Simulation summary

compound	system	functional	remark	e²qQ/h for ¹⁷O [MHz]	EFG asymmetry (Vxx − Vyy)/Vzz
ferroelectric orthorhombic HfO2	Ta_{Hf}-Si_{Hf}, charge -2, spin 1/2, about C1 symmetry, nucleus: O with 2 Hf at 2.01 to 2.21 Å and 1 Ta at 2.09 Å, 2.09 Å from the atom with the most spin	HSE06	the electron may be partly the host's own; the sign means little, as η is near 1	1.85	0.99